crystal & case & theory & remark & result \\
\hline
amorphous InGaZnO4 of low density (4.75 g/cm³) & O atom (bonded to 2 In and 1 Ga; 2.69 Å from the defect) at interstitial H (charge -1; as H on metal; nearest metals Zn at 1.7 Å, In at 2.2 Å, In at 2.2 Å, Ga at 2.9 Å and In at 3.3 Å) & HSE06 on r2SCAN geometries & such values missed their lab check; a learned potential made the glass; usually not the lowest form at this charge; includes a lasting rearrangement of the glass & ¹⁷O quadrupolar coupling constant C_Q 5.75 MHz \\
In-Ga-Zn oxide (amorphous, 3:1:1 metal atomic ratio) & O atom (bonded to 3 In and 1 Zn; 2.48 Å from the defect) at interstitial H (charge -1; as H on metal; nearest metals In at 1.9 Å, In at 2.0 Å, In at 2.7 Å, Zn at 2.9 Å and In at 3.2 Å) & HSE06 on r2SCAN geometries & such values missed their lab check; a learned potential made the glass; usually not the lowest form at this charge; includes a lasting rearrangement of the glass; the sign means little, as η is near 1 & ¹⁷O quadrupolar coupling constant C_Q -2.67 MHz \\
amorphous In-Ga oxide (In:Ga = 1:1) & O atom (bonded to 2 In and 2 Ga; 3.94 Å from the defect) at interstitial H (charge -1; as a hydroxyl; nearest metals In at 2.4 Å, Ga at 2.5 Å, In at 2.5 Å, In at 2.7 Å and Ga at 3.0 Å) & DFT (r2SCAN) & such values missed their lab check; a learned potential made the glass; metals trap two of the electrons, and in HSE06 such forms are almost never as stable as charge +1; includes a lasting rearrangement of the glass; the sign means little, as η is near 1 & ¹⁷O quadrupolar coupling constant C_Q 1.87 MHz; EFG tensor asymmetry 0.95 \\
amorphous oxide of In and Ga in the atomic ratio 3:1 & O atom (bonded to 1 In and 2 Ga; 2.72 Å from the defect) at interstitial H (charge -1; as H on metal; nearest metals Ga at 1.5 Å, Ga at 3.0 Å, In at 3.0 Å, Ga at 3.1 Å and Ga at 3.2 Å) & DFT (r2SCAN) & such values missed their lab check; a learned potential made the glass; usually not the lowest form at this charge & ¹⁷O quadrupolar coupling constant C_Q 4.30 MHz; EFG tensor asymmetry 0.69 \\
amorphous In-Ga-Zn oxide (In:Ga:Zn = 1:2:1) & O atom (bonded to 3 Ga at 1.84 to 1.93 Å) (the higher in coupling of 2 such), defect-free, quenched sample 3 & HSE06 on r2SCAN geometries & such values missed their lab check; a learned potential made the glass & ¹⁷O quadrupolar coupling constant C_Q 6.12 MHz \\
non-crystalline Ga2O3 & O atom (bonded to 3 Ga; 3.19 Å from the defect) at an O vacancy (charge 0; the missing O was bonded to 3 Ga; nearest metals Ga at 1.7 Å, Ga at 1.9 Å, Ga at 3.1 Å, Ga at 3.2 Å and Ga at 3.7 Å) & LAK on r2SCAN geometries & such values missed their lab check; a learned potential made the glass; includes a lasting rearrangement of the glass & ¹⁷O quadrupolar coupling constant C_Q 4.51 MHz \\
In-Ga-Zn oxide (amorphous, 3:2:1 metal atomic ratio) & O atom (bonded to 2 In and 2 Ga at 1.83 to 2.57 Å), no defects, quench #2 & r2SCAN with semicore states & such values missed their lab check; a learned potential made the glass; the sign means little, as η is near 1 & ¹⁷O quadrupolar coupling constant C_Q -2.86 MHz \\
amorphous In-Ga oxide (In:Ga = 1:2) & O atom (bonded to 2 In and 2 Ga; 2.61 Å from the defect) at an O vacancy (charge 0; the missing O was bonded to 1 In and 3 Ga; nearest metals In at 1.8 Å, Ga at 1.9 Å, Ga at 2.3 Å, Ga at 2.3 Å and Ga at 3.2 Å) & LAK on r2SCAN geometries & such values missed their lab check; a learned potential made the glass & ¹⁷O quadrupolar coupling constant C_Q 2.27 MHz \\
amorphous In-Zn oxide (In:Zn = 1:5) & O atom (bonded to 1 In and 3 Zn; 3.69 Å from the defect) at interstitial H (charge +1; as a hydroxyl; nearest metals Zn at 2.3 Å, Zn at 2.4 Å, Zn at 2.4 Å, Zn at 2.5 Å and Zn at 2.9 Å) & LAK on r2SCAN geometries & such values missed their lab check; a learned potential made the glass; includes a lasting rearrangement of the glass & ¹⁷O quadrupolar coupling constant C_Q 2.72 MHz \\
In-Ga-Zn oxide (amorphous, 1:1:2 metal atomic ratio) & O atom (bonded to 2 In and 1 Ga at 1.84 to 2.14 Å), no defects, quench #3 & DFT (r2SCAN) & such values missed their lab check; a learned potential made the glass & ¹⁷O quadrupolar coupling constant C_Q 5.41 MHz; EFG tensor asymmetry 0.39 \\
amorphous Ga-Zn oxide (Ga:Zn = 5:1) & O atom (bonded to 4 Ga; to 3 Ga without the defect; 3.73 Å from the defect) at an O vacancy holding two H (charge +2; as one H on metal and a hydroxyl; the missing O was bonded to 3 Ga; nearest metals Ga at 1.8 Å, Ga at 1.9 Å, Ga at 2.2 Å, Ga at 3.4 Å and Ga at 3.7 Å) & DFT (r2SCAN) & such values missed their lab check; a learned potential made the glass & ¹⁷O quadrupolar coupling constant C_Q 3.36 MHz; EFG tensor asymmetry 0.30 \\
amorphous In-Ga-Zn oxide (In:Ga:Zn = 2:1:1) & O atom (bonded to 3 In; 3.23 Å from the defect) at an O vacancy (charge 0; the missing O was bonded to 4 In; nearest metals In at 1.7 Å, In at 1.9 Å, In at 2.4 Å, In at 2.7 Å and In at 3.6 Å) & DFT (r2SCAN) & such values missed their lab check; a learned potential made the glass & ¹⁷O quadrupolar coupling constant C_Q 4.31 MHz; EFG tensor asymmetry 0.21 \\
In-Ga-Zn oxide (amorphous, 1:1:4 metal atomic ratio) & O atom (bonded to 1 Ga and 3 Zn; 3.08 Å from the defect) at an O vacancy holding one H (charge +1; as H on metal; the missing O was bonded to 1 Ga and 2 Zn; nearest metals Ga at 1.7 Å, Zn at 1.9 Å, Zn at 2.9 Å, Ga at 3.4 Å and Zn at 3.4 Å) & HSE06 on r2SCAN geometries & such values missed their lab check; a learned potential made the glass & ¹⁷O quadrupolar coupling constant C_Q -3.14 MHz \\
non-crystalline In2O3 & O atom (bonded to 4 In; 3.12 Å from the defect) at an O vacancy (charge 0; the missing O was bonded to 4 In; nearest metals In at 2.0 Å, In at 2.0 Å, In at 2.4 Å, In at 2.7 Å and In at 4.0 Å) & HSE06 on r2SCAN geometries & such values missed their lab check; a learned potential made the glass; it may ionize in a larger cell & ¹⁷O quadrupolar coupling constant C_Q -1.64 MHz \\
amorphous In-Ga-Zn oxide (In:Ga:Zn = 4:1:1) & O atom (bonded to 2 In and 1 Ga; 3.26 Å from the defect) at interstitial H (charge -1; as a hydroxyl; nearest metals In at 2.4 Å, Zn at 2.6 Å, In at 2.8 Å, In at 2.8 Å and In at 3.1 Å) & LAK on r2SCAN geometries & such values missed their lab check; a learned potential made the glass; metals trap two of the electrons, and in HSE06 such forms are almost never as stable as charge +1; includes a lasting rearrangement of the glass; the sign means little, as η is near 1 & ¹⁷O quadrupolar coupling constant C_Q 4.52 MHz \\
In-Ga-Zn oxide (amorphous, 2:2:1 metal atomic ratio) & O atom (bonded to 1 In, 1 Ga and 2 Zn at 1.91 to 2.34 Å), no defects, quench #5 & DFT (r2SCAN) & such values missed their lab check; a learned potential made the glass & ¹⁷O quadrupolar coupling constant C_Q -1.83 MHz; EFG tensor asymmetry 0.21 \\